Calculations on Zn₆MgO₇ in R3m, rhombohedral with GGA-PBEsol yield a harmonic average of the effective mass of holes over crystal directions of 0.513 mₑ.
With GGA-PBE, we obtain for InYN₂ in R3̄m, rhombohedral a harmonic average of the effective mass of holes over crystal directions of 0.630 mₑ.
With GGA-PBEsol, we obtain for C5Si in P3m1 (-0.75% biaxial strain in the (0001) plane) a harmonic average of the effective mass of holes over crystal directions of 0.532 mₑ, a strain-induced change in total energy of 2.152 meV atom⁻¹ and a mean in-plane stress σ_∥ (positive = tensile) of -6.232 GPa.
Calculations on Zn₄PbTe₅ in R3m, rhombohedral with GGA-PBEsol yield a harmonic average of the effective mass of holes over crystal directions of 0.327 mₑ.
Calculations on ordered Mg₀.₅Zn₀.₅O in P6̄m2, hexagonal ((101̄0)-plane biaxial strain: -2.25%, cell clamped out of plane) with GGA-PBEsol yield a harmonic average of the effective mass of holes over crystal directions of 0.994 mₑ, a strain-induced change in total energy of 12.04 meV atom⁻¹ and a mean in-plane stress σ_∥ (positive = tensile) of -7.758 GPa.
Calculations on Cd₄SSeTe₂ in Pm, monoclinic with GLLB-SC (remark: doubtful) yield a harmonic average of the effective mass of holes over crystal directions of 0.526 mₑ.
Calculations on Pb2ZrSnO6 in Cm (-1.2% biaxial strain in the (001) plane) with LAK yield a harmonic average of the effective mass of holes over crystal directions of 0.679 mₑ.
Calculations on ordered Si₀.₅Ge₀.₅ in P3̄m1, trigonal (uniaxially strained by -1.5% along [0001]) with GFN1-xTB (tight binding) yield a harmonic average of the effective mass of holes over crystal directions of 0.246 mₑ, a strain-induced change in total energy of 2.125 meV atom⁻¹ and a uniaxial stress (+ tensile, − compressive) of -1.944 GPa.
Calculations on HfZr2O6 in P-3m1 (at 8 GPa) with GGA-PBEsol yield a harmonic average of the effective mass of holes over crystal directions of 0.700 mₑ.
Calculations on Ga₇InSe₄S₄ in Cm, monoclinic with PBE+D3(BJ) yield a harmonic average of the effective mass of holes over crystal directions of 0.305 mₑ.
With PBEsol+D3(BJ), we obtain for Al₂SrSe₄ in Cccm, orthorhombic (remark: doubtful) a harmonic average of the effective mass of holes over crystal directions of 0.703 mₑ.
As measured, unstrained HgTe (F-43m) has a hole mass of 0.5 m_e. Calculations on HgTe in P3₂21, trigonal ((0001)-plane biaxial strain: +2%, cell clamped out of plane) with GGA-PBE yield a harmonic average of the effective mass of holes over crystal directions of 0.774 mₑ, a strain-induced change in total energy of 1.190 meV atom⁻¹ and a mean in-plane stress σ_∥ (positive = tensile) of 0.268 GPa.